First-principles data

CsRbSe (F-43m) / DD-RSH-CAM / computed smallest valence-to-conduction band gap at the same k-point 4.143 eV
SnPtS2Te2 (P2/m) / HSE12s / computed smallest valence-to-conduction band gap at the same k-point 0.664 eV
MgSiAsP (I212121) / r2SCAN+D3(BJ) / computed smallest valence-to-conduction band gap at the same k-point 1.560 eV
InGa2AlAs4 (I-4) / DSH / computed smallest valence-to-conduction band gap at the same k-point 1.559 eV
Ba2LiO2Br (R-3m) / r2SCAN+D4 / computed smallest valence-to-conduction band gap at the same k-point 3.942 eV
BAl3P3As (Pm) / hybrid DFT (HSE06) / computed smallest valence-to-conduction band gap at the same k-point 1.407 eV
Mg2CdHgS2Se2 (Pmm2) / r2SCAN+D3(BJ) / computed smallest valence-to-conduction band gap at the same k-point 1.601 eV
2H-aluminum monophosphide, (0001) in-plane biaxial strain of -1.6% / DFT (LDA) / computed smallest valence-to-conduction band gap at the same k-point 2.575 eV; vs expt.: unstrained AlP (F-43m): smallest direct gap = 3.6 eV (298 K, at zone centre)